DFT results

Task: estimate the LDA result for CrReNi8 [P4/m, no. 83].
Answer: enthalpy of formation -0.1 eV atom⁻¹

Q: What does AM05 give for Ba5Au2O8 [I4/mmm, no. 139]?
A: The effective mass of electrons is 0.61 m_0.

Task: estimate the r²SCAN result for ordered Sc0.25Ga0.25Al0.5N [P2/m, no. 10].
Answer: compression modulus 247 GPa

Q: What does N12 give for CaYC4 [Cmmm, no. 65] (+3% uniaxial strain along [001]) (remark: without LO-TO splitting)?
A: The highest phonon wavenumber at q = 0 (without LO–TO splitting) is 1836 cm^-1.

Q: What does r²SCAN give for MgZnHfO4 [Imma, no. 74]?
A: The lowest zone-center optical phonon frequency (negative if imaginary) is 71.08 cm^-1.

Task: estimate the vdW-DF-C09 result for La3YAl8 [P3m1] (remark: doubtful: it includes the strain energy of another functional's geometry).
Answer: enthalpy of formation -0.5 eV atom⁻¹

Q: What does PBEsol give for Zr2CAs [P63/mmc, no. 194]?
A: The second-order elastic constant C33 is 291.8 GPa, the second-order elastic constant C44 is 145.1 GPa, the Hill-averaged Poisson ratio is 0.291, the longitudinal acoustic velocity (polycrystalline average) is 6.358 km/s, the isotropic aggregate V_S is 3.451 km/s and the Debye temperature from elastic wave velocities is 455.0 K.

Q: What does HISS give for ordered Sr1.5Ca0.5Pt2Ga [C2, no. 5]?
A: The computed band gap is 0.0 eV.